First-principles data

Q: What does PBE+D3(BJ) give for a 2D form of Ga4Te2SeS (Cm, #8) (1 layer) (remark: doubtful)?
A: The ionisation energy is 5.6 eV.

Task: estimate the MACE-MPA-0+D3(BJ) (machine-learned potential) result for a neutral Te-on-Se antisite (site 2 of 6) in TeSe5 (P1) (36-atom cell, Te-rich) (remark: doubtful: it relaxed to a cell whose proportions differ from the given one's by over 8%).
Answer: E_f 0.1 eV